Simulation summary

When the gas-phase dissociative ionization e⁻ + Si(OH)3(OEt) → Si(OH)2(OEt)⁺ + OH + 2 e⁻ is calculated with ωB97M-V//ωB97X-D3(BJ) (remark: not checked against measurements), the thermochemical threshold at 0 K is 12.16 eV.
When the gas-phase dissociative ionization e⁻ + GaMe2Et → GaMeEt + CH3⁺ + 2 e⁻ is calculated with B2GP-PLYP-D3(BJ)//ωB97X-D3(BJ) (remark: not checked against measurements), the thermochemical threshold at 0 K is 12.93 eV.
When electron-impact cracking of PO(OH) gas to PO⁺ + OH + 2e⁻ is calculated with ωB97M-V//ωB97X-D3(BJ) (remark: not checked against measurements), the thermochemical threshold at 0 K is 13.10 eV.
We ran ωB97M-V//ωB97X-D3(BJ) on the process e⁻ + GeH₂(AsH₃) → GeH₂⁻ + AsH₃ (DEA, gas phase) (remark: not checked against measurements) and found that its thermochemical threshold at 0 K is -0.41 eV.
We ran B2GP-PLYP-D3(BJ)//ωB97X-D3(BJ) on the gas-phase dissociative ionization e⁻ + RhCp(CO)(PH3) → RhCp(CO)⁺ + PH3 + 2 e⁻ (remark: not checked against measurements) and found that its thermochemical threshold at 0 K is 9.17 eV.
When dissociative electron capture by gaseous YCl₂(SH) to give YCl(SH)⁻ and atomic chlorine is calculated with CCSD(T)//ωB97X-D3(BJ) (remark: not checked against measurements), the thermochemical threshold at 0 K is 3.72 eV.
When the gas-phase ion-pair formation e⁻ + InMe2(GeH3) → InMe2⁺ + GeH3⁻ + e⁻ is calculated with PBE0-D3(BJ)//ωB97X-D3(BJ) (remark: not checked against measurements), the thermochemical threshold at 0 K is 6.81 eV.
When electron-attachment-induced dissociation of gaseous LiCl into Cl⁻ and a neutral lithium atom is calculated with B2GP-PLYP-D3(BJ)//ωB97X-D3(BJ) (remark: not checked against measurements), the thermochemical threshold at 0 K is 1.19 eV.
When dissociative electron capture by gaseous Zn(GeH₃)Cl to give Zn(GeH₃)⁻ and atomic chlorine is calculated with CCSD(T)//ωB97X-D3(BJ) (remark: not checked against measurements), the thermochemical threshold at 0 K is 3.08 eV.
When the gas-phase ion-pair formation e⁻ + AlF3(SMe2) → AlF2(SMe2)⁺ + F⁻ + e⁻ is calculated with B2GP-PLYP-D3(BJ)//ωB97X-D3(BJ) (remark: not checked against measurements), the thermochemical threshold at 0 K is 9.72 eV.
When the gas-phase dissociative ionization e⁻ + PH2(OEt) → PH(OEt) + H⁺ + 2 e⁻ is calculated with ωB97M-V//ωB97X-D3(BJ) (remark: not checked against measurements), the thermochemical threshold at 0 K is 16.77 eV.
We ran ωB97M-V//ωB97X-D3(BJ) on the gas-phase dissociative ionization e⁻ + SnH2(SiH3) → SnH2⁺ (as loosely held pieces) + SiH3 + 2 e⁻ (remark: not checked against measurements) and found that its thermochemical threshold at 0 K is 9.47 eV.